First-principles data

compound; space group; case; functional; remark; result
RuGe; Pm3̄m; palladium at the ruthenium position, 1/16 substitution; mBJ; -; theoretical occupied-unoccupied gap 0.000 eV
Na3BiO4; Cmmm; under -0.8% of biaxial strain in the (001) plane (on the ordered crystal's own axes); HSE06@PBE; -; theoretical occupied-unoccupied gap 2.331 eV
Ge2SiN4; P21/m; C substituting for N (site 3 of 4), 1 in 16; HSE06@PBE; -; "theoretical occupied-unoccupied gap 1.876 eV; total spin moment m_s of the cell 1 μ_B; maximum atom-resolved spin moment 0.239 μ_B"
AlIn₄P₃As₂; Cm; neutral indium on the arsenic site (site 2 of 2), simulation box of 30 atoms; LDA; doubtful: the moment doesn't fit the electron count, so bands are partly filled on this k-mesh; theoretical occupied-unoccupied gap 0.000 eV
Na₄SeSO₈; F222; nitrogen at the oxygen position (4-fold site), 1/16 substitution; HSE06@PBE; -; "theoretical occupied-unoccupied gap 2.716 eV; total spin moment m_s of the cell 1 μ_B; maximum atom-resolved spin moment 0.285 μ_B"
CaH₄CdO₄; -; neutral missing hydrogen atom (site 2 of 2) in a sheet, simulation box of 20 atoms; HSE06@PBE; -; "theoretical occupied-unoccupied gap 2.305 eV; total spin moment m_s of the cell 1 μ_B; maximum atom-resolved spin moment 0.421 μ_B"
SiGe; P63mc; neutral Ge vacancy (site 2 of 2), 32-atom cell; PBEsol; -; theoretical occupied-unoccupied gap 0.000 eV
half-Heusler NiScSb; -; neutral scandium on the nickel site, simulation box of 24 atoms; LDA; -; theoretical occupied-unoccupied gap 0.000 eV
ordered Sn₀.₂₅Si₀.₇₅; R3m; neutral interstitial copper atom, simulation box of 28 atoms; LDA; -; theoretical occupied-unoccupied gap 0.000 eV
ordered Ge₀.₄₃₇₅Si₀.₅₆₂₅; P3m1; arsenic at the germanium position (site 3 of 7), 4.76% As substitution; PBEsol; -; theoretical occupied-unoccupied gap 0.000 eV
PbSiAs₂; R3m; aluminum at the silicon position, -1.5% biaxial strain in the (0001) plane (indexed on the ordered cell), 1 in 7; PBE+D3(BJ); doubtful: the moment doesn't fit the electron count, so bands are partly filled on this k-mesh; theoretical occupied-unoccupied gap 0.000 eV
ordered Sn₀.₅Ge₀.₂₅Si₀.₂₅; P3m1; -; RPBE; -; theoretical occupied-unoccupied gap 0.000 eV
Al5B2P7; Cm; neutral Al vacancy (site 1 of 3), 28-atom cell; PBEsol; doubtful: it relaxed to a cell whose proportions differ from the given one's by over 8%; theoretical occupied-unoccupied gap 0.000 eV
ZrHf₃S₇Se; P1; vanadium at the hafnium position (site 2 of 3), 1/6 substitution; PBEsol; -; theoretical occupied-unoccupied gap 0.000 eV
GaB₂P₃; P3m1; germanium at the phosphorus position (next to 1 B), 1/12 substitution; PBE; -; theoretical occupied-unoccupied gap 0.000 eV
molybdenum trioxide; -; phosphorus at the oxygen position (site 1 of 3) in a sheet, 16.7% P substitution; SCAN; -; theoretical occupied-unoccupied gap 0.000 eV